crystal  system  functional  force pulling the MoS back (at 131.94 fs) [eV/Å]  force pulling the MoS back (at 166.96 fs) [eV/Å]  force pulling the MoS back (at 208.21 fs) [eV/Å]
surface obtained by adding 4.8 S atoms per nm² to bare Mo(110)  recoil ejection of MoS from the surface, single trajectory, E_recoil = 11.47 eV, whole-group kick of MoS (shared ligands counted) outward along the normal, 10 Mo-Mo + 1 Mo-S + 2 S-Mo anchoring bonds, Mo depth 1.74 Å below the highest atom, 0.84 nm² cell at 0 K  r2SCAN molecular dynamics  1.43  0.80  0.36